Simulation summary

crystal, space group, system, method, remark, result
"6-atom Cu cluster on hydroxylated monoclinic HfO2(-111), with 2.3 terminal OH and 2.3 bridging OH per nm²", -, lowest flat-lying form, r2SCAN+rVV10, -, "minimum intra-cluster Cu-Cu bond length 2.30 Å; shortest distance to a surface O atom 1.96 Å; Bader charge transfer from the cluster to the support (positive when the cluster loses electrons) 0.26 e; net Hirshfeld spin moment of the cluster 0.0 μ_B; binding energy of the cluster to the surface, relative to the free cluster in the same frozen geometry (positive if bound) 4.34 eV"
TiO2 glass, -, "reaction Ti-O + H2 → Ti-H + H-O of one molecule with one Ti-O bond, at one 1.83 Å bond picked for a low transition state, with the attacked Ti bonded to 6 O, and the leaving O to 2 Ti at an angle of 146° to the bond, at the transition state", r2SCAN+rVV10, a learned potential made the glass; other bonds change too; reducing the cations instead may be far more favourable; the attacked bond doesn't fully break; a higher saddle may lie on the way, attacked-Ti Bader charge 2.30 e; q_Bader(leaving O) -1.15 e; partial charge (Bader) on the attacking H of the molecule -0.41 e; Bader charge on the transferred H atom 0.48 e
SiO2/Si(001) (model 2), -, "Si dangling bond (backed by three Si, a model of the Pb1 centre) near the interface, 1.1 Å into the Si from interface 2, total charge +1, reaction: Si-H + H on an anion → bare Si + H2", HISS, one path at one site in one model; the H2 is bound to the site; the same calculation in HSE06 missed its lab check, "initial state (IS) energy with the noninteracting neutral dangling bond, H2 gas molecule and Si valence-band-edge hole as the reference -0.34 eV; transition-state energy ETS referenced to an isolated neutral DB, H2(g) and a hole at the silicon valence band edge 0.39 eV; final-state energy relative to the isolated neutral dangling bond, gas-phase H2 and a hole at the Si VBM -0.04 eV"
Σ51 (1 1 10)[1-10] symmetric tilt grain boundary in bcc Ta, -, -, RPBE, not checked against measurements, separation work 3.89 J/m^2
4H-SiC, -, "defect pair of an O interstitial defect and a substitutional Cl impurity at the C site, 4H polytype, charge 0, spin 1/2, on the quasi-cubic site of C, about Cs symmetry, nucleus: C with 4 Si at 1.85 to 1.89 Å, 1.85 Å from the atom with the most spin, mean of 2 alike", HSE06, -, ¹³C hyperfine tensor eigenvalue with the smallest absolute value 57.1 MHz; ¹³C hyperfine principal value A2 (intermediate in magnitude) 57.8 MHz; largest-magnitude principal value of the ¹³C hyperfine tensor 63.2 MHz; core-polarization correction to the ¹³C Fermi-contact hyperfine coupling 0.22 MHz
the reaction CHNH* → HCN* + H* on Co(0001), -, -, RPBE//rev-vdW-DF2, -, "ETS − EIS, with the adsorbed reactant as initial state 1.17 eV"
gas-phase reaction Nb(OEt)5 + H2O → Nb(OH)(OEt)4 + EtOH, -, -, PBE0-D3(BJ), -, transition-state imaginary wavenumber (magnitude) 855 cm^-1; length of the O-H bond being cleaved at the first-order saddle point 1.211 Å; length of the Nb-O bond being cleaved at the first-order saddle point 2.194 Å; forming O-H bond length in the transition state 1.197 Å; forming Nb-O bond length in the transition state 2.214 Å
"GaN (wurtzite), Dy content 25% of cation sites", -, "stress-free, one quasi-random Ga36Dy12N48 cell, single domain", PBEsol, the same calculation in r2SCAN+rVV10 missed its lab check, "piezoelectric strain constant d33 11.0 pm/V; piezoelectric strain constant d31 -4.9 pm/V; piezoelectric strain constant d15 -4.8 pm/V; d33,f (clamped film, along c) 6.41 pm/V"
native copper oxide modeled as Cu2O(100) with 5.6 bridging OH nm⁻², -, "reaction O-H* + MoCl5 → O-MoCl4* + HCl at a full inhibitor layer of (dimethylamino)trimethylsilane (bound by SiMe3(NMe2) + H* → SiC3H9* + C2H7N; 2.8 per nm²), 1.43 nm² cell", optB88-vdW//r2SCAN+rVV10, not checked against measurements, "overall reaction energy, separated reactants to separated products 0.57 eV"
V_O defect in amorphous InGaZnO4 with a low density of 4.75 g/cm³, -, 168-atom sample no. 3, HSE06 (relaxed in HSE06) + transition-state theory with r2SCAN prefactors, a learned potential made the glass; not checked against measurements, lg(D / cm² s⁻¹) at 100 °C for q = +2 -21.7; lg(D / cm² s⁻¹) at 200 °C for q = +2 -17.1; lg(D / cm² s⁻¹) at 300 °C for q = +2 -14.0; lg(D / cm² s⁻¹) at 400 °C for q = +2 -12.0
gas-phase dissociation GeH2(OMe2) → GeH2 + Me2O, -, -, CCSD(T)//ωB97X-D3(BJ), not checked against measurements, bond dissociation energy at 0 K 0.70 eV
alpha-Al2O3, R-3c, "Mg on Al's site next to interstitial H, charge +1, spin 1/2, about C1 symmetry, nucleus: Al with 6 O at 1.84 to 2.05 Å, 1.99 Å from the atom with the most spin", HSE06, this charge is never the stable one; the isotropic part lacks core polarization, isotropic hyperfine parameter a for ²⁷Al -12.8 MHz; ²⁷Al dipolar hyperfine coupling b (A∥ = a_iso + 2b) 0.95 MHz
the reaction Mo(NH3)(CO)2* → Mo(CO)2* + NH3* on Mo/N-terminated β-Mo2N(001), -, -, harmonic transition-state theory on rev-vdW-DF2, this method missed its lab check on barriers; the surface itself rearranges; the program warned about an electronic state, log10 of the reverse reaction rate per site in s⁻¹ at unit coverages and 300 °C 3.1
the reaction Sc(cyclo[CCHCHCHCH])CpCl* → ScCpCl* + cyclo[CCHCHCHCH]* on Al/Sc-terminated Al3Sc(111), -, -, harmonic transition-state theory on optB88-vdW//rev-vdW-DF2, the same calculation in rev-vdW-DF2 missed its lab check on barriers, log₁₀ of the forward rate constant kf (s⁻¹) at 200 °C 5.8; log₁₀ of the forward rate constant kf (s⁻¹) at 300 °C 7.0; log₁₀ of the forward rate constant kf (s⁻¹) at 400 °C 7.9; log10 of the reverse reaction rate per site in s⁻¹ at unit coverages and 300 °C 8.9
an isolated pair of neutral Fe and Cs atoms, -, "lowest electronic state found, classical scattering by the repulsive part of the potential, by centre-of-mass energy", scalar-relativistic r2SCAN, not checked against measurements, momentum-transfer cross section at 100 eV 4.36 Å²; momentum-transfer cross section at 300 eV 2.76 Å²; momentum-transfer cross section at 1000 eV 1.52 Å²; momentum-transfer cross section at 3000 eV 0.802 Å²
hydroxylated m-ZrO2(-111) with 4.5 bridging OH/nm², -, "reaction Hf(MeCp)2Me2 → Hf(MeCp)2Me* + Me* (Hf(MeCp)2Me2 = dimethylbis(methylcyclopentadienyl)hafnium), 1.33 nm² cell, gas at 10 Pa", transition-state theory on rev-vdW-DF2//r2SCAN+rVV10, "this method missed its lab check on sticking probabilities; the product can fall back, so it assumes a further step that takes 1 s; with estimated vibrations", "common logarithm of the net per-site reaction rate in s⁻¹ at 150 °C, competition from other reactions ignored -3.1; common logarithm of the net per-site reaction rate in s⁻¹ at 250 °C, competition from other reactions ignored -5.4; common logarithm of the net per-site reaction rate in s⁻¹ at 350 °C, competition from other reactions ignored -6.9; common logarithm of the net per-site reaction rate in s⁻¹ at 450 °C, competition from other reactions ignored -8.0"
bare (0001) face of ruthenium, -, "reaction Hf(NEtMe)4 → C12H31HfN4* + H* (by C-H scission; Hf(NEtMe)4 = tetrakis(ethylmethylamido)hafnium) at a full inhibitor layer of acetic acid (bound by AcOH → C2H3O2* + ½ H2; 7.6 per nm²), less one molecule per cell,, 1.57 nm² cell, gas at 10 Pa", transition-state theory on optB88-vdW//r2SCAN+rVV10, not checked against measurements; assumes that the H is carried off; with estimated vibrations, "common logarithm of the net per-site reaction rate in s⁻¹ at 150 °C, competition from other reactions ignored -10.0; common logarithm of the net per-site reaction rate in s⁻¹ at 250 °C, competition from other reactions ignored -9.4; common logarithm of the net per-site reaction rate in s⁻¹ at 350 °C, competition from other reactions ignored -9.0"
Si-site-doped SiGe (F-43m) with 7.3×10²⁰ N atoms per cm³ (3.12% of that sublattice), -, "ordered alloy, periodic array of neutral dopants, at the undoped r2SCAN lattice, no spin-orbit coupling", TASK on r2SCAN geometries, not checked against measurements, L-valley energy relative to the conduction band minimum in the undoped host 0.541 eV
hydrogen interstitial (H_i) in a-In-Ga-Zn-O with In:Ga:Zn = 3:1:1, -, "168-atom sample no. 2, Fermi level at the conduction band minimum, against ½H2", DD-PBE0, "a learned potential made the glass; the activation energy is too high, to judge by measurements; the highest saddle's energy is only estimated", "sum of the lowest formation energy and the long-range migration barrier, charge +1 0.45 eV"
dicobalt hexacarbonyl tert-butylacetylene adsorbed on β-Si3N4(0001) with 6.0 NH2 and 6.0 NH per nm², -, "coverage 0.67 per nm², intact", rev-vdW-DF2//r2SCAN+rVV10, not checked against measurements, E_ads (negative for stable adsorption) -0.75 eV
S⁻ formation from gas-phase TeS⁻ by Te atom loss, -, -, ωB97M-V//ωB97X-D3(BJ), not checked against measurements, 0 K dissociation energy 3.09 eV
acid attack by H3O⁺ on the H-rich nitride or polysilazane model cluster SiH2(NH2)-NHSiH3 in water with hydrolysis of the Si–N bond, -, "3 further explicit waters, etchant at 1 mol/L, associative path", ωB97M-V/SMD//B3LYP-D4, "this method missed its lab check; probably overstates the barrier, as another protonated group would leave first; rough, as its top isn't a saddle; ωB97M-V's Si-N barriers are far below those from measured etch rates", gas-phase electronic contribution to ΔG‡ at 25 °C 54.7 kJ mol⁻¹; continuum solvation contribution to ΔG‡ at 25 °C -14.7 kJ mol⁻¹; zero-point component ΔE_ZPE of the Gibbs activation energy at 25 °C -13.9 kJ mol⁻¹; thermal contribution to the activation enthalpy (excluding zero-point energy) at 25 °C 2.5 kJ mol⁻¹; entropic contribution (−TΔS‡) to the Gibbs free energy of activation at 25 °C -5.4 kJ mol⁻¹
Ge-Sn bond breaking by HF2⁻(aq) in GeSn modeled as a GeH2(OH)-SnH3 cluster, -, "3 further explicit waters, etchant at 1 mol/L, direct path with no adduct", PBE0-D3(BJ)/SMD//B3LYP-D4, "this method missed its lab check; no saddle was found, so a constrained structure stands in for it", Gibbs free energy of the first transition state (Ge-F bond formation and Ge-Sn bond cleavage) relative to the separated reactants at 25 °C 104.3 kJ mol⁻¹
hydroxylated wz-ZnO(0001) (5.6 μ-OH nm⁻²), -, "C atom (in C5H7O2; bonded to 3 H and C; one of 2 alike) of reacted acetylacetone (enol) (split into C5H7O2 (on Zn) and H (on O)), coverage 0.92 per nm²", r2SCAN ΔSCF on r2SCAN+rVV10 geometries, the slab has an unscreened polarization field; the slab's own field lowers the top's lines by roughly 0.2 eV against the substrate's; other products may be lower, BE(C 1s) relative to E_vac of the surface prior to adsorption (single-line experimental calibration) 288.97 eV
single interstitial Y atom in a-Al2O3, -, Fermi level at mid-gap, r2SCAN+rVV10 on r2SCAN geometries, not checked against measurements; a learned potential made the glass, equilibrium charge state 3 e
"(101)-oriented α-cristobalite SiO2 whose surface, originally holding 4.9 F/nm², has lost 0.6 O/nm² and gained 2 F for every O lost", -, 1.63 nm² cell, r2SCAN+rVV10, -, back bonds broken per computational cell 0.0
4-layer stack of BN in Ab Bc Ab Bc stacking, -, "sites lettered from the bottom, anions in capitals", r2SCAN+rVV10, not checked against measurements, CBM weight on layer 1 from the bottom 8 %; CBM weight on layer 2 from the bottom 49 %; CBM weight on layer 3 from the bottom 30 %; CBM weight on layer 4 from the bottom 12 %
gas-phase reaction AlH2(CH3) → AlH2 + CH3, -, -, RPBE//PBE0-D3(BJ), not checked against measurements, reaction enthalpy at 298 K 308.8 kJ mol⁻¹
aqueous cleavage of the Ga-O bond of [Ga(H2O)5-OH2]³⁺ by water, -, "3 further explicit waters, in pure water, water exchange", DLPNO-CCSD(T)/CBS//B3LYP-D4 plus ωB97M-V/SMD solvation, this method missed its lab check; continuum solvation is poor at so high a charge; ωB97M-V's barriers on metals are below measured ones, Gibbs energy of activation at 25 °C taken as the largest increase from the reactants or any preceding minimum 49.2 kJ mol⁻¹; log10 of the reaction rate per bond in 1/s from the Eyring equation for pure water at 25 °C 4.2
amorphous In-Ga mixed oxide with a molar In-to-Ga ratio of 1:5, -, "O atom (bonded to 3 Ga; 3.22 Å from the defect) at an O vacancy holding one H (charge -1; as H on metal; the missing O was bonded to 1 In and 3 Ga; nearest metals Ga at 1.5 Å, Ga at 2.1 Å, Ga at 2.1 Å, In at 2.3 Å and In at 3.5 Å)", HSE06 on r2SCAN geometries, "such values missed their lab check; a learned potential made the glass; metals trap two of the electrons, and in HSE06 such forms are almost never as stable as charge +1", ¹⁷O quadrupole coupling constant (C_Q) 5.62 MHz
RhAl, Pm-3m, "free-standing 0.63 nm thick (110) film, 3 atomic layers, with 8 F atoms/nm² adsorbed in an ordered layer on the top face", PBEsol on rescaled r2SCAN geometries, -, DOS at EF per conductor atom 0.351 states/(eV atom)
HfZrO4, "Pc, No. 7", "substitutional Au impurity at the Hf site, polar orthorhombic phase, Hf and Zr in alternate (001) planes, charge -1", r2SCAN, such values missed their lab check, "initial-state ΔEB(O 1s), defective minus perfect crystal, for a single atom 2.0 Å from the defect centre (lower signed value of 2 site types there) 0.55 eV; initial-state O 1s core-level binding energy shift relative to the pristine crystal for an atom 2.0 Å from the defect center (higher value of 2 inequivalent site types at that distance) 0.75 eV; initial-state ΔEB(O 1s), defective minus perfect crystal, for a single atom 2.1 Å from the defect centre (lower signed value of 2 site types there) 0.39 eV; initial-state O 1s core-level binding energy shift relative to the pristine crystal for an atom 2.1 Å from the defect center (higher value of 2 inequivalent site types at that distance) 0.62 eV; initial-state O 1s core-level shift ΔEB with respect to the perfect crystal for the atom at 2.6 Å from the defect centre -0.44 eV; initial-state O 1s core-level shift ΔEB with respect to the perfect crystal for the atom at 2.7 Å from the defect centre -0.73 eV"